First-principles data

Q: What does SCAN+rVV10 give for a (010) slab of LuH2O2Cl (P21/m) (5.2 Å film)?
A: The electron affinity (EA) is 2.87 eV.

Task: estimate the HISS+SOC result for a (101) slab of Sr2La4Sn3O2 (I4/mmm) (4.8 Å film).
Answer: electron affinity (EA) 2.05 eV